Crystal & Symmetry & Method & Total (electronic + ionic) dielectric constant \\
\hline
tetragonal CaSr2BaSb2O & I4mm, no. 107 & r2SCAN and r2SCAN+rVV10 & 17.5 \\
Magnéli phase Ti8O15 & - & r2SCAN+U and HSE06 & 50.7 \\
orthorhombic CsReO4 (cesium perrhenate) & Pnma, no. 62 & DFT (r2SCAN) & 6.0 \\
Nb2Ir2GaSb & I-42d & DFT (r2SCAN) & 29.4 \\